DFT results

## hcp Lu, +1.5% uniaxial strain along [11-20]
DFT (r2SCAN) results
lowest zone-center optical phonon frequency (negative if imaginary): 68.98 1/cm

## Nb2TaMo6 (space group C2/m, No. 12)
DFT (r2SCAN) results
average DOS within approximately ±0.2 eV of the Fermi level: 0.477 states/eV per atom

## CaPbTeO6 (space group P312), on the lattice of SrPbTeO6
DFT (r2SCAN) results
computed VBM–CBM gap: 2.1 eV

## Ba5As2OSe (space group P4/mmm), on the lattice of Ba5Sb2OSe
DFT (PBEsol) results
K0: 29 GPa

## InTe (space group Fm-3m), -1% uniaxial strain along [110]
DFT (r2SCAN) results
reflectance at 589 nm: 43.41 %
index of refraction at 589 nm: 4.307
Im(ñ) at 589 nm: 1.508
index of refraction at 193 nm: 1.224
Im(ñ) at 193 nm: 1.422

## LuPd5Al2 (space group I4/mmm, No. 139)
PBEsol+SOC results
computed VBM–CBM gap: 0.0 eV

## Sr4Bi2Se (space group I4/mmm, No. 139)
r2SCAN0 results
volume: 40 A^3/atom

## Ca2GeF8 (space group C2/m), on the lattice of Sr2GeF8
GW (G₀W₀@PBEsol) results
computed minimum direct band gap: 9.377 eV